DFT results

Crystal  Space group  Case  Method  Remark  Result
CoPdY₄  C2/c, monoclinic  (001)-oriented surface, film thickness 10.2 Å  DFT-PBEsol  -  workfunction 3.0 eV
InNa₅O₄  Pmmn, orthorhombic  -  r2SCAN+D4  -  theoretical band-gap energy 2.4 eV
Au₂NiZn  P4/mmm, tetragonal  neutral Au-on-Ni antisite, 32-atom cell, chemical potentials of the pure elements  DFT-HSE06  doubtful: it includes the strain energy of another functional's geometry  formation energy 0.0 eV
O₅Sr₂W  C2, monoclinic  -  DFT-r2SCAN  -  volume per atom 17 A^3/atom
ordered Cd₀.₆Hg₀.₄S₀.₆Se₀.₄  C2, monoclinic  -  DFT-PBEsol  doubtful: the gap is so narrow that the bands may be crossed or inverted  theoretical band-gap energy 0.1 eV
CGa₂Mo₂  P6₃/mmc, hexagonal  Ge atom occupying a Ga lattice site, sublattice concentration 1/16  SOGGA  -  density of states N(E) averaged over approximately EF ± 0.4 eV 0.427 states/eV per atom
pyrite-type MgSe₂  -  I atom occupying a Se lattice site, sublattice concentration 1/16  DFT-r2SCAN  -  net spin magnetisation per cell 0.999 Bohr magnetons; highest spin magnetic moment among all atomic sites 0.397 Bohr magnetons
Au₄MgYZn₂  R-3m, rhombohedral  (11-20)-oriented surface, film thickness 6.7 Å  DFT-PBEsol  doubtful  density of states N(E) averaged over approximately EF ± 0.2 eV 0.465 states/eV per atom
AcCl₄K  P4/mmm, tetragonal  -  PET-OMat-S (machine-learned potential)  -  elastic tensor component C44 7.55 GPa; Poisson's ratio (Voigt–Reuss–Hill average) 0.297
lanthanum yttrium oxide (LaYO₃)  R-3, rhombohedral  -  DFT-HSE06  -  theoretical band-gap energy 5.6 eV
IrPTe  P2₁/c, monoclinic  (001)-oriented surface, film thickness 12.1 Å  DFT-r2SCAN  -  surface energy γ 1.0 J/m2
ordered WS₁.₅Te₀.₅  C2/m, monoclinic  nanosheet, number of layers: 4  HSE06+D3(BJ)  -  electron affinity 3.4 eV